orthorhombic SrLuRuH5 [Imm2]; r2SCAN meta-GGA; mass per unit volume 6.52 g/cc; ΔE vs. competing phases 126 meV per atom; E_coh 3.57 eV/atom
orthorhombic LaGe [Cmcm]; r2SCAN meta-GGA; mass per unit volume 6.50 g/cc; E_coh 4.83 eV/atom
rhombohedral LiSbF6 [R-3]; r2SCAN+rVV10; mass per unit volume 4.18 g/cc; ΔE vs. competing phases -149 meV per atom; E_coh 3.99 eV/atom
monoclinic Zn2(NH2)F3 [Cm]; r2SCAN+rVV10; mass per unit volume 3.90 g/cc; E_coh 3.55 eV/atom
monoclinic Bi2GaSe4Cl [C2/m]; r2SCAN meta-GGA; mass per unit volume 6.56 g/cc; ΔE vs. competing phases 64 meV per atom; E_coh 2.94 eV/atom
rhombohedral Sn2TeI2 [R-3m]; rev-vdW-DF2; mass per unit volume 5.48 g/cc; ΔE vs. competing phases 13 meV per atom
Hf2TcIr [P4/mmm]; r2SCAN meta-GGA; mass per unit volume 15.60 g/cc; ΔE vs. competing phases 45 meV per atom; E_coh 7.41 eV/atom; DOS at EF 0.32 per eV per atom
cubic RhSCl [F-43m]; r2SCAN meta-GGA; mass per unit volume 4.47 g/cc; ΔE vs. competing phases 6 meV per atom; E_coh 3.98 eV/atom
cubic DyTl3 [Pm-3m]; r2SCAN meta-GGA; mass per unit volume 12.25 g/cc; ΔE vs. competing phases -18 meV per atom; DOS at EF 0.47 per eV per atom
Eu2SnF6 [I4/mmm]; r2SCAN+rVV10; mass per unit volume 6.15 g/cc; E_coh 5.04 eV/atom; DOS at EF 0.37 per eV per atom
orthorhombic Th2CuCH2 [Immm]; r2SCAN meta-GGA; mass per unit volume 9.54 g/cc; ΔE vs. competing phases 143 meV per atom; E_coh 5.06 eV/atom; DOS at EF 0.30 per eV per atom
rhombohedral HgTiO3 [R3c]; r2SCAN meta-GGA; mass per unit volume 8.54 g/cc; ΔE vs. competing phases 70 meV per atom; E_coh 4.82 eV/atom
RbCuS [Cmcm]; r2SCAN+rVV10; mass per unit volume 3.74 g/cc; ΔE vs. competing phases 35 meV per atom; E_coh 3.50 eV/atom
hexagonal Sc2InZrN2 [P6_3/mmc]; r2SCAN meta-GGA; mass per unit volume 5.85 g/cc; ΔE vs. competing phases 13 meV per atom; E_coh 5.89 eV/atom; DOS at EF 0.23 per eV per atom
TlCuThTe2Se [Cmcm]; r2SCAN+rVV10; mass per unit volume 7.77 g/cc; E_coh 4.41 eV/atom
monoclinic Ca3H(BH4)2As [P2_1]; r2SCAN meta-GGA; mass per unit volume 1.98 g/cc; ΔE vs. competing phases 19 meV per atom; E_coh 3.43 eV/atom
cubic Na6HSe2F [Fm-3m]; r2SCAN+rVV10; mass per unit volume 2.95 g/cc; ΔE vs. competing phases 12 meV per atom; E_coh 2.94 eV/atom
β-GaSe; rev-vdW-DF2; mass per unit volume 4.91 g/cc; ΔE vs. competing phases -67 meV per atom; vs lab value: density 5.03 g/cm³ (hexagonal)
trigonal Li3Zn [P-3m1]; DFT-LDA; mass per unit volume 2.28 g/cc; DOS at EF 0.33 per eV per atom
rhombohedral KCu4Sb2 [R-3m]; r2SCAN meta-GGA; mass per unit volume 6.17 g/cc; ΔE vs. competing phases 6 meV per atom; E_coh 3.24 eV/atom; DOS at EF 0.24 per eV per atom
tetragonal Sr3In2 [I4/mmm]; r2SCAN meta-GGA; mass per unit volume 4.32 g/cc; ΔE vs. competing phases 33 meV per atom; E_coh 2.49 eV/atom; DOS at EF 0.51 per eV per atom
CdZrO3 [R3c]; r2SCAN meta-GGA; mass per unit volume 6.43 g/cc; ΔE vs. competing phases 36 meV per atom; E_coh 5.77 eV/atom
orthorhombic Nb2O5 [Pbam]; r2SCAN meta-GGA; mass per unit volume 5.12 g/cc; E_coh 6.72 eV/atom; vs lab value: Nb2O5 (phase not stated): density 4.55 g/cm³, cohesive energy 6.79 eV per atom
rhombohedral Zr2SnB2 [R-3m]; r2SCAN meta-GGA; mass per unit volume 7.04 g/cc; ΔE vs. competing phases 79 meV per atom; E_coh 6.20 eV/atom; DOS at EF 0.32 per eV per atom